At the SevenNet-l3i5 (machine-learned potential) level, KLaTi2O6 (space group Pmm2) shows an average volume per atom of 12.3 Å³ per atom.